Crystal  Space group  Theory  Remark  Result
U4P3Se  Pmmm, No. 47  r2SCAN  -  size of the spin moment per uranium atom with spin-orbit interaction included 2.07 μ_B
AgZn2  Fd-3m  r2SCAN  -  minimum Zn–Zn interatomic distance 2.51 Å; minimum silver–zinc bond distance d_min 2.95 Å
V2Ru3Ge2  R3m, No. 160  r2SCAN  -  bulk-to-shear modulus ratio 2.41; longitudinal acoustic velocity 6.28 km s⁻¹; shear sound velocity 3.25 km s⁻¹; average sound velocity 3.63 km s⁻¹; θ_D 444 K; κ_L,min 1.2 W/mK
VMnRh4Ga2  P4/mmm  r2SCAN  -  local magnetic moment on V 1.01 μ_B; local magnetic moment on Mn 3.91 μ_B; local magnetic moment on Rh 0.29 μ_B
Ga  C2/m, No. 12  r2SCAN  -  σ_abs/V for a small spherical nanoparticle in water at λ = 400–700 nm 3.7 μm²/μm³; σ_abs/V for a small spherical nanoparticle in water at λ = 700–1350 nm 1.5 μm²/μm³
anti-K2NiF4-type Ca4Bi2O  -  r²SCAN shifted to the HSE06 gap+SOC  -  ordinary refractive index at 589 nm 3.44; refractive index along the c axis at 589 nm 3.57
La2CuNpS5  Cmc2_1, No. 36  r2SCAN  -  calculated bandgap 0.00 eV
Ca2LaVN4  Pmn2_1, No. 31  r2SCAN  -  number of electrons in occupied 5d states per La atom 1.6; normalized first moment of the occupied La 5d projected density of states about the VBM -2.14 eV; number of electrons in occupied 4f states per La atom 0.2; normalized first moment of the occupied La 4f projected density of states about the VBM -1.40 eV; number of electrons in occupied 3d states per V atom 3.3; normalized first moment of the occupied V 3d projected density of states about the VBM -2.56 eV
DyCuW2O8  P-1, No. 2  r2SCAN  4f levels left out  pressure derivative of the band gap -43.9 meV/GPa; calculated band gap volume deformation potential 3.81 eV; B 86.9 GPa
BaPt2Ge  Pmmn, No. 59  r2SCAN  -  interband part of Im ε(ω) at a photon energy of 3 eV 7.8; interband part of Im ε(ω) at a photon energy of 5 eV 6.2
2H-LiTaSe2  P6_3/mmc, No. 194  r2SCAN  -  enthalpy of formation -1.15 eV per atom
CaHf4N5  R-3m, No. 166  r2SCAN  -  Ca 3d PDOS at E_F (states/eV/Ca atom) 0.14; Hf 5d PDOS at E_F (states/eV/Hf atom) 0.46; N 2p PDOS at E_F (states/eV/N atom) 0.086